Within r2SCAN+rVV10, the etch step *RuF3 + *F → RuF4(g) (the Ru is an adatom, and takes F from the terrace) on Ru(10-10) with 1.1×10¹⁴ F/cm² on its terrace (simulation cell with a 0.92 nm² cross-section parallel to the surface) (remark: not checked against measurements; r2SCAN+rVV10's magnetism here may be an artefact; the initial surface has a lower form; the open-shell product is less sure) is found to have a reaction energy (to the separated products) of 5.21 eV.

Within RPBE//rev-vdW-DF2, the reaction Ni(dmap)2* → Ni(CH3N(CH3)CH2C(CH3)O)(dmap)* + H* on Al-terminated Ni2Al3(10-11) (dmap: 1-dimethylamino-2-propoxide) (remark: this method puts whole depositions too far uphill; a bond is so stretched that an adsorbate may be little more than its pieces) is found to have a reaction energy (each species adsorbed separately) of 0.52 eV.

the Pt(111) surface reaction Pt(cod)* + O* → Pt(cyclo[CH2CH2CHCHCH2CHCHCH])* + OH* (cod: 1,5-cyclooctadiene) was studied in optB88-vdW//rev-vdW-DF2 (remark: this method puts whole depositions too far uphill), where its reaction energy (each species adsorbed separately) equals 0.37 eV.

the reaction Ir(EtCp)(chd)* + O* → Ir(cyclo[CH2CHCHCHCHCH])(EtCp)* + OH* on Ir(100) (chd: 1,3-cyclohexadiene) was studied in rev-vdW-DF2 (remark: this method puts whole depositions too far uphill; an adsorbed state has a lower form, perhaps behind a barrier; an adsorbate's ring lies on the surface, and has nearly left its metal), where its reaction energy (each species adsorbed separately) equals -3.98 eV.

The ligand transfer F* + Al(CH3)3 → CH3* + AlF(CH3)2, which hands CH3 to a top Al atom (originally bonded to 2 O and 2 F; already with 1 CH3 in place of as many F) on fluorinated α-Al2O3(0001) with 10.2 F/nm² (simulation cell with a 1.37 nm² cross-section parallel to the surface) was studied in RPBE//r2SCAN+rVV10 (remark: not checked against measurements; the ligand ends on another atom; the starting surface has a lower form), where its reaction energy (from the separated reactants to the separated products) equals -0.34 eV.

Within HSE06-D3(BJ)//r2SCAN+rVV10, the reaction O-AlMe2* + MeNH2 → O-AlMe(NHMe)* + CH4 (co-reactant's ligand exchange; following O-H* + AlMe3 → O-AlMe2* + CH4; the grafted Al is bonded to one O and one OH of the surface) on α-cristobalite SiO2(101) with 4.9 single silanols per nm² (1.63 nm² cell) (remark: not checked against measurements) is found to have a reaction energy (from the separated reactants to the separated products, at the best site found) of -1.18 eV and a reaction energy (from the separated reactants to the adsorbed products, before desorption) of -0.54 eV.

the reaction AlH2(N(CH3)3)* → AlH2* + N(CH3)3* on Al/Cu-terminated η2-CuAl(001) (axes b < c < a) was studied in r2SCAN+rVV10//rev-vdW-DF2 (remark: this method puts whole depositions too far uphill), where its reaction energy (each species adsorbed separately) equals 0.00 eV.

Within optB88-vdW//rev-vdW-DF2, the reaction Al(N(CH3)2)(C2H5)* → Al(N(CH3)2)* + C2H5* on Al-terminated D023-ZrAl3(110) (remark: this method puts whole depositions too far uphill) is found to have a reaction energy (each species adsorbed separately) of 0.64 eV.

Within rev-vdW-DF2, SiI2N(CH3)2* decomposition to N(CH3)2* and SiI2* over the Si-terminated (210) facet of HfSi (lattice parameters ordered b < c < a) (remark: not checked against measurements) is found to have a reaction energy (each species adsorbed separately) of 0.18 eV.

The reaction O-Zr(C5H5)(NMe2)2* + OH → O-Zr(C5H5)(NMe2)(OH)* + NMe2 (ligand's substitution by a radical; following O-H* + ZrCp(NMe2)3 → O-Zr(C5H5)(NMe2)2* + HNMe2; the grafted Zr is bonded to two O of the surface) on hydroxylated ZrO2 (monoclinic) (-111), 4.5 bridging OH/nm^2 (cell cross-section 1.33 nm² parallel to the surface) was studied in r2SCAN+rVV10 (remark: not checked against measurements), where its reaction energy (from the separated reactants to the separated products) equals -2.22 eV.

The reaction La-O + H2 → La-H + H-O of one molecule with one La-O bond in amorphous LaAlO3 (at one 2.64 Å bond picked as typical, with the attacked La bonded to 7 O, and the leaving O to 2 Al and 1 La at angles of 92° and 113° to the bond) was studied in PBE0-D3(BJ) on r2SCAN+rVV10 geometries (remark: the same calculation in r2SCAN+rVV10 missed its lab check on reaction energies; a learned potential made the glass; other bonds change too; the search is unsure in glasses with a metal; the attacked bond doesn't fully break), where its reaction energy (from the free gas and the empty glass, negative if favourable) equals 1.36 eV.

Within r2SCAN+rVV10, the ligand transfer Cl* + Si(CH3)3(NMe2) → NMe2* + SiCl(CH3)3, which hands NMe2 to a top Hf atom (originally bonded to 4 O and 3 Cl) on Cl-covered monoclinic HfO2(-111), 9.2 Cl atoms/nm² (simulation cell with a 1.31 nm² cross-section parallel to the surface) (remark: not checked against measurements; a far lower form of the product probably exists; includes the strain of a crowded layer; the product has a lower form) is found to have a reaction energy (from the separated reactants to the separated products) of 1.44 eV and a desorption energy of the gaseous product of 0.42 eV.